## SnCoMn$_2$ [F$\bar{4}$3m]
PBEsol results
remark: doubtful
average volume per atom: 13.0 Å^3/atom

## Ga$_2$IrBa [Cmmm]
PBEsol results
average volume per atom: 22.8 Å^3/atom

## Ni$_6$VTa [Pmm2], +1.2% biaxial strain in the (010) plane
r²SCAN results
average volume per atom: 11.7 Å^3/atom

## Ni$_4$Co$_3$ [I4/mmm], +2.4% uniaxial strain along [001]
PET-OMat-S (machine-learned potential) results
average volume per atom: 10.9 Å^3/atom